At the DFT (PBE) level, a neutral Hf-on-Ta antisite (Hf_Ta) in HfTa3C4 in R-3m (under +3% of biaxial strain in the (111) plane, 32-atom cell) shows an average outward relaxation of the first-neighbor shell around the defect of 0.029 Å and a greatest distance moved by any host atom of 0.030 Å. According to DFT (PBEsol), In2CS in P3m1 (remark: without LO-TO splitting) has a highest-frequency Γ mode without LO–TO splitting of 533 cm^-1. At the hybrid DFT (HSE06) level, the (110) surface of ZnTe in F-43m (17.2 Å film) shows a calculated band gap E_g of 2.55 eV. Measurements on bulk ZnTe (F-43m) find a band gap of 2.28 eV (298 K). At the DFT-LDA level, a neutral Ga vacancy in GaAlO3 in R32 (40-atom cell, from the pure elements) (remark: doubtful: it includes the strain energy of another functional's geometry) shows a defect formation enthalpy ΔH_f of 9.60 eV. At the DFT (PBEsol) level, the (10-10) surface of MnBi in P63/mmc (3.7 Å film) shows an average DOS within approximately ±0.2 eV of the Fermi level of 0.503 states/eV per atom, a spin polarization near the Fermi level of -47.31 % and a largest local magnetic moment (spin contribution) of 3.582 μB. According to WC, the (11-20) TaVC surface in P3m1 (7.5 Å film) (remark: doubtful: it includes the strain energy of another functional's geometry) has a specific surface energy of 3.76 J/m². At the DFT (PBE) level, ScTaFe2 in Fm-3m (remark: doubtful: the average over energy may be far from the value at the Fermi level itself, and can even change the other way) shows an average DOS within approximately ±0.4 eV of the Fermi level of 0.399 states/eV per atom. According to vdW-DF-cx, the (10-10) MgTe surface in P63mc (8.0 Å film) (remark: doubtful: it includes the strain energy of another functional's geometry) has a specific surface energy of 0.49 J/m².